DFT results

- CsCl-type RhZn, (110) facet, sites: 2: the study of adsorption in the RPA (on RPBE's orbitals and structures) energy of on-top H relative to its most favourable other adsorption site in the random phase approximation 0.41 eV, energy of on-top CO relative to the most favourable alternative site in the random-phase approximation -0.31 eV
- AgZn2GaO4 [I-42m]: DFT-r2SCAN calculated bandgap energy 0.48 eV
- triclinic As₂FeKO₇ [P-1]: r2SCAN+rVV10 ΔH_f -1.63 eV/atom
- tetragonal PdSe [P4₂/mbc], (310) facet: DFT-r2SCAN γ_surf 0.76 J/m²
- Ta4W2Mo3 [I4/mmm], (110) surface: DFT-r2SCAN (remark: on (110), O next to Mo and Ta, H to Mo, Ta and W) energy of dissociatively adsorbed H₂O with adjacent fragments, using the r²SCAN functional -2.84 eV
- cubic O₇Ta₂Zn₂ [Fd-3m]: DFT-r2SCAN incompressibility 160 GPa
- TlLu7Ta8O32 [C2]: r2SCANh calculated bandgap energy 4.46 eV
- Sc4HfN4 [C2/m], (001) surface, slab: large: RPBE adsorption energy of atomic hydrogen at the GGA-RPBE level -1.21 eV
- orthorhombic BeEuGd₂O₅ [Pnma]: DFT-HSE06 calculated E_g (direct) 1.03 eV
- PbSn4Te5 [R-3m]: G0W0@r2SCAN calculated E_g^G₀W₀ 0.36 eV
- CaPdCu [Imma], (121) surface: DFT-r2SCAN γ_surf 1.09 J/m²
- tetragonal AlHfRh₂ [I4/mmm], (213) facet: DFT-r2SCAN work function 4.33 eV
- orthorhombic AsInSe [Pnma]: HSE06+D3 net magnetic moment μ 0.00 μ_B/atom
- chalcopyrite As₂BeSi [I-42d]: r2SCANh calculated bandgap energy 1.76 eV
- orthorhombic Ga₅NbRu₆ [Cmmm]: DFT-r2SCAN net magnetic moment μ 0.00 μ_B/atom
- monoclinic B₂₆N₂₇W [Cm]: DFT-r2SCAN cell volume per atom 9.4 Å^3/atom
- monoclinic BiS₆Y₃ [P2₁/m], (10-1) facet: the study of adsorption in HSE06 (starting from r2SCAN+rVV10's structures) (remark: at this coverage) E_ad of H using HSE06 0.64 eV
- trigonal Pt₂S₃Tl [P-3m1]: evGW0 calculated bandgap energy 1.39 eV
- perovskite F₃KZn: DFT-HSE06 calculated E_g (direct) 8.06 eV
- beta-Al₂O₅Ti: a search for hops corrected in HSE06 (with a learned potential, which alone relaxed some or all structures) (remark: here with no correction for the supercell's size) HSE06 3D percolation barrier for interstitial H migration 1.794 eV
- orthorhombic Bi₂Ca₃O [Cmcm]: DFT-r2SCAN ΔH_f -1.67 eV/atom
- tetragonal IrMnNdSi₂ [P4/nmm]: DFT-r2SCAN incompressibility 115 GPa
- tetragonal Nb₂RhZr₂ [I4/mmm], (001) facet: DFT-r2SCAN γ_surf 1.83 J/m²
- VNiSi [Pnma], (001) surface: DFT-r2SCAN work function 4.19 eV